{"formula": "CaNi2O4", "sg": "P2/c", "xc": "r²SCAN+U and HSE06", "εs": 10}